We ran r2SCAN+rVV10 on Ba2Ag2US5 (C2/m) and found that its energy of formation is -1.6 eV/atom.
We ran DFT-r2SCAN on Li4RaB2N4 (C2/c, monoclinic) and found that its theoretical least direct gap is 3.56 eV and its theoretical band gap with spin-orbit coupling is 3.21 eV.
When Mg15V (P-6m2) is calculated with DFT-r2SCAN, the net moment is 0.0 μB/atom.
We ran DFT-r2SCAN on BaAuInSn2 (I4mm, tetragonal) and found that its shear modulus is 21.2 GPa, its Young's modulus is 56.4 GPa, its Poisson ratio is 0.33, its density is 8.04 g/cm³, its hydrostatic bulk modulus is 54.9 GPa and its universal anisotropy index is 0.53.
We ran DFT-r2SCAN on CeNp3O8 (Cmmm, orthorhombic) and found that its energy above hull is 0.0 meV/atom, its cohesive energy is 7.02 eV/atom, its density is 10.16 g/cm³ and its formation energy with spin-orbit coupling is -3.701 eV/atom.
When Zr9Re4P (P63/mmc, hexagonal) is calculated with DFT-r2SCAN, the magnetisation is 0.029 T and the spin polarisation at Fermi level is 3 %.
When Cs6ZnS4 (P63mc, hexagonal) is calculated with r2SCAN+rVV10, the electrons per atom (filled shells, Cs 5p) is 5.9, the band centre from the valence band top (filled shells, Cs 5p) is -8.41 eV, the electrons per atom (filled shells, Zn 3d) is 10, the band centre from the valence band top (filled shells, Zn 3d) is -5.36 eV, the electrons per atom (filled shells, S 3p) is 5.4 and the band centre from the valence band top (filled shells, S 3p) is -0.73 eV.
We ran DFT-HSE06 on Cs2PaI5F (I4mm) and found that its theoretical least direct gap is 3.22 eV.
When ScZr5In2 (Pbam) is calculated with DFT-r2SCAN, the plasma frequency is 2.70 eV, the rms Fermi velocity is 2.58 ×10⁵ m/s, the resistivity times mean free path is 18.5 ×10⁻¹⁶ Ω m², the lowest plasma frequency is 2.47 eV, the highest plasma frequency is 2.97 eV and the resistivity times mean free path along best axis is 16.2 ×10⁻¹⁶ Ω m².
We ran r2SCAN+rVV10 on C6H12O6 (P-1, triclinic) and found that its electron mass (at 16° from [011]) is 0.96 m_e, its electron mass (at 24° from the normal to the bc plane) is 1.4 m_e and its electron mass (at 22° from [1−11]) is 3.2 m_e.
When Mg3Cr2Al18 (Fd-3m) is calculated with DFT-r2SCAN, the electrons per atom (filled shells, Cr 3d) is 5.6, the band centre from the Fermi level (filled shells, Cr 3d) is -2.11 eV, the electrons per atom (filled shells, Al 3p) is 2.3 and the band centre from the Fermi level (filled shells, Al 3p) is -4.25 eV.
We ran DFT-r2SCAN on ZrPd2Zn (Pmmn, orthorhombic) and found that its elastic constant (C44) is 36.2 GPa, its elastic constant (C55) is 27.0 GPa and its elastic constant (C66) is 34.1 GPa.
We ran DFT-r2SCAN on NiInZrS3 (P-1, triclinic) and found that its hydrostatic bulk modulus is 26.1 GPa.
When ScZrZn6 (Amm2) is calculated with DFT-r2SCAN, the unscreened plasma energy of free electrons is 3.99 eV, the least unscreened plasma energy over polarisations is 3.87 eV, the lowest plasmon is 14.50 eV, the plasmonic quality −ε1/ε2 at 633 nm is 0.17, the sunlight absorbed by an opaque piece is 39 % and the daylight through a 10 nm film is 30 %.
When Ti3Zn2O (P4132, cubic) is calculated with DFT-r2SCAN, the plasma frequency is 1.82 eV, the rms Fermi velocity is 1.53 ×10⁵ m/s, the resistivity times mean free path is 27.3 ×10⁻¹⁶ Ω m² and the spin polarisation of current is 38 %.
We ran r2SCAN+rVV10 on C12H36Br8N6O2Pd3 (P-1, triclinic) and found that its electrons per atom (filled shells, N 2p) is 4.0, its band centre from the valence band top (filled shells, N 2p) is -6.78 eV, its electrons per atom (filled shells, H 1s) is 0.6, its band centre from the valence band top (filled shells, H 1s) is -6.10 eV, its electrons per atom (filled shells, Pd 4d) is 8.9 and its band centre from the valence band top (filled shells, Pd 4d) is -1.38 eV.
We ran DFT-r2SCAN on Ag3Zn (P63/mmc, hexagonal) and found that its permittivity at 633 nm (ε1) is -22 and its permittivity at 633 nm (ε2) is 4.7.
When CoPt(NH3)4(C2O4)2·4H2O (I222) is calculated with r2SCAN+U+rVV10, the energy above hull is 47 meV/atom, the density is 2.51 g/cm³ and the formation energy with spin-orbit coupling is -0.892 eV/atom.
We ran r2SCAN+rVV10 on C15H20ClNO3 (P-1, triclinic) and found that its energy above hull is 199 meV/atom, its cohesive energy is 4.65 eV/atom and its density is 1.47 g/cm³.
When Ba2Au4InBi3 (P-4m2) is calculated with r2SCAN+rVV10, the mean interband ε2 from 800 to 2500 nm is 28.
We ran DFT-r2SCAN on Ta2RuPt (P4/mmm, tetragonal) and found that its interband ε2 (3 eV) is 22 and its interband ε2 (5 eV) is 11.
We ran r2SCAN + SOC on Rb4Au2ICl (P2/m) and found that its valence spin splitting is 0.00 meV, its valence spin splitting coefficient α is 0.00 eV Å, its conduction spin splitting is 0.00 meV and its conduction spin splitting coefficient α is 0.00 eV Å.
When Mg2Ru2P (P4/mbm) is calculated with DFT-r2SCAN, the elastic constant (C11) is 282 GPa, the elastic constant (C12) is 182 GPa, the elastic constant (C13) is 62.1 GPa, the elastic constant (C33) is 188 GPa, the elastic constant (C44) is 45.8 GPa and the elastic constant (C66) is 108 GPa.
We ran r2SCAN+rVV10 on BaAg2SiTe2S2 (C2) and found that its volume is 27 Å³/atom.
When Tl4TeSe (P21/m) is calculated with r2SCAN+rVV10 shifted to the HSE06 gap, the theoretical onset above band gap is 0.50 eV, the onset of direct absorption at 10 per μm is 1.50 eV, the direct absorption at 589 nm is 42 per μm and the efficiency of an ideal solar cell 0.5 μm thick by direct absorption is 14.8 %.
When CaLa2FeO6 (P-1, triclinic) is calculated with DFT-HSE06, the theoretical band gap is 3.2 eV.
When Fr2CrSe2 (Ibam, orthorhombic) is calculated with r2SCAN+rVV10, the nearest neighbours (Cr–Se) is 2.53 Å and the nearest neighbours (Fr–Se) is 3.70 Å.
When CuS (P63mc, hexagonal) is calculated with DFT-r2SCAN, the states at the Fermi level per eV per atom of its element (Cu 3d) is 0.60 and the states at the Fermi level per eV per atom of its element (S 3p) is 0.87.
When Tl2BaMnBr6 (P21/c, monoclinic) is calculated with r2SCAN+U+rVV10, the field gradient Vzz (Mn) is 0.65 ×10²¹ V/m², the field gradient's asymmetry (Mn) is 0.52, the quadrupole coupling size (Mn) is 5.19 MHz and the highest NQR line (Mn) is 1.49 MHz.
When Pr(OH)3 (P63/m, hexagonal) is calculated with DFT-r2SCAN, the distance to the next valence band is 0.57 eV.
When Cs2KRuCl6 (Fm-3m) is calculated with r2SCAN+rVV10, the electrons per atom (filled shells, Cs 5p) is 6.0, the band centre from the valence band top (filled shells, Cs 5p) is -7.74 eV, the electrons per atom (filled shells, K 3p) is 6.0, the band centre from the valence band top (filled shells, K 3p) is -13.11 eV, the electrons per atom (filled shells, Ru 4d) is 6.5 and the band centre from the valence band top (filled shells, Ru 4d) is -2.37 eV.
We ran DFT-r2SCAN on HfZr2Ni3PdAs4 (Pm, monoclinic) and found that its electrons per atom (filled shells, Pd 4d) is 9.2, its band centre from the Fermi level (filled shells, Pd 4d) is -3.88 eV, its electrons per atom (filled shells, As 4s) is 1.5, its band centre from the Fermi level (filled shells, As 4s) is -12.16 eV, its electrons per atom (filled shells, As 4p) is 3.8 and its band centre from the Fermi level (filled shells, As 4p) is -4.32 eV.